Simulation summary

r2SCAN+rVV10 gives Sb2Te3 (antimony(III) telluride) [R-3m] (tetradymite structure, shear on the (0001) plane in the [2-1-10] direction, all other stress components relaxed) a frequency of the softest non-translational phonon mode in a small supercell under 4.4% shear strain (negative values denote imaginary modes) of 1.22 THz.
r2SCAN+rVV10 gives BN (boron nitride) [P63/mmc] (layered hexagonal form, shear on (0001) in [1-100], remaining stress components zero) a frequency of the softest non-translational phonon mode in a small supercell under 7% shear strain (negative values denote imaginary modes) of 1.31 THz.
DFT-r2SCAN predicts that TaAl3 (tantalum trialuminide) [I4/mmm] (D022, (001)[010] shear superimposed on a fixed hydrostatic tension of 2 GPa, all other stress components relaxed, stress and strain taken as increments from the hydrostatic state) (remark: past the first instability in r2SCAN) has a frequency of the softest non-translational phonon mode in a small supercell under 21% shear strain (negative values denote imaginary modes) of -0.23 THz and a frequency of the softest non-translational phonon mode in a small supercell under 24.5% shear strain (negative values denote imaginary modes) of -1.73 THz.
DFT-r2SCAN gives AlAs [F-43m] (under a constant hydrostatic pressure of 8 GPa, in tension along [100], other stresses relaxed, stress and strain counted from the hydrostatic state) a min. phonon freq. (17.5% tensile strain, small-supercell q-points, excl. Γ acoustic modes, imaginary if < 0) of 1.87 THz and a min. phonon freq. (20% tensile strain, small-supercell q-points, excl. Γ acoustic modes, imaginary if < 0) of 1.71 THz.